Sn3ZnPt4Ca2 (space group P-4m2); AM05; density of states N(E) averaged over approximately EF ± 0.4 eV: 0.516 states/eV per atom
Bi3Yb4 (space group I-43d); HLE17; density of states N(E) averaged over approximately EF ± 0.4 eV: 0.629 states/eV per atom
CaPt3B (space group P-6m2); HSE12s; density of states N(E) averaged over approximately EF ± 0.4 eV: 0.143 states/eV per atom
InLa2Ge (space group Amm2), neutral missing La atom (v_La) (next to 4 Ge and 3 In), 28-atom host supercell; r²SCAN; density of states N(E) averaged over approximately EF ± 0.4 eV: 0.750 states/eV per atom
Zn7NiY2 (space group P-4m2), neutral Zn interstitial (Zn_i), 30-atom host supercell; OFR2; density of states N(E) averaged over approximately EF ± 0.4 eV: 0.538 states/eV per atom
SnHgCu2Se2Te2 (space group C2), S replacing Se (S_Se), sublattice concentration 1/8; r²SCAN; density of states N(E) averaged over approximately EF ± 0.4 eV: 0.127 states/eV per atom
NiPtSr6 (space group P-31c), Ir replacing Pt (Ir_Pt), sublattice concentration 1/4; HSE06; density of states N(E) averaged over approximately EF ± 0.4 eV: 0.546 states/eV per atom
Ba2ZrRuO6 (space group Fm-3m), neutral Zr-on-Ba antisite, 30-atom cell; HSE06; density of states N(E) averaged over approximately EF ± 0.4 eV: 0.065 states/eV per atom; near-EF spin polarization: -86.39 %; total spin magnetic moment of the cell: 4 μ_B; highest spin moment of any atom: 1.272 μ_B
Al6Ag5InTi4 (space group Fmmm); GGA-PBEsol; density of states N(E) averaged over approximately EF ± 0.4 eV: 0.588 states/eV per atom; mixing energy relative to Ti2Ag3Al3 and Ti2In3Al3 in the Pmmm structure: -47.4 meV per atom
B20 nickel monosilicide, Ge replacing Si (Ge_Si), sublattice concentration 1/16; GGA-PBEsol; density of states N(E) averaged over approximately EF ± 0.4 eV: 0.366 states/eV per atom
ZnNi4U (space group F-43m), Lu replacing U (Lu_U), sublattice concentration 1/4; r²SCAN+SOC; density of states N(E) averaged over approximately EF ± 0.4 eV: 1.003 states/eV per atom
CrMo2VN4 (space group P-6m2); MGGAC; density of states N(E) averaged over approximately EF ± 0.4 eV: 0.491 states/eV per atom